DFT-HSE06 run on polar orthorhombic HfO2 (Pca2_1), Al_Hf-F_O associate, charge +1, spin 1/2, on the O site with 3 Hf at a mean 2.10 Å, about C1 symmetry, nucleus: Hf with 7 O at 2.01 to 2.30 Å, 2.3 Å from the atom with the most spin (remark: a lower, rearranged state exists; the electron may be partly the host's own; the isotropic part lacks core polarization) finished: principal component of A(¹⁷⁷Hf) with the smallest absolute value = -8.76 MHz, principal component of A(¹⁷⁷Hf) with the second-largest magnitude = -9.00 MHz, principal component of A(¹⁷⁷Hf) with the largest absolute value = -9.56 MHz
DD-PBE0 on HSE06 geometries run on wurtzite AlN (P6_3mc), Co_Al defect, charge +1, spin 5/2, about C3v symmetry, nucleus: Al with 4 N at 1.88 to 1.94 Å, 3.1 Å from the atom with the most spin, mean of 3 alike (remark: the isotropic part lacks core polarization) finished: ²⁷Al isotropic hyperfine coupling constant = 1.29 MHz, axial part b of the aluminum-27 hyperfine interaction (A∥ = A_iso + 2b) = 0.89 MHz
DFT (LDA) run on (Sc, F) co-substituted perovskite SrZrO3 (1 Sc on Zr sites and 1 F on O sites per 8 formula units), zero-stress geometry in P1, lowest-energy atomic arrangement found, axes chosen so that apc ≤ bpc ≤ cpc (remark: not checked against measurements; includes local shifts around the defects) finished: site-averaged Zr polar displacement δa = 0.021 Å, average Zr polar off-centering along b = 0.001 Å, site-averaged Zr polar displacement δc = 0.005 Å, ionic polarisation using formal charges = 1.7 μC/cm2
r2SCAN+rVV10 run on alpha-AlF3 (01-12), 6-fold coordinated site, reaction Al(CH3CN)* + CH3CN(g) → Al(CH3CN)2* at a top Al atom (originally bonded to 6 F), 1.92 nm² surface cell (remark: not checked against measurements; a state may be metastable) finished: reaction energy of ligand uptake = 0.21 eV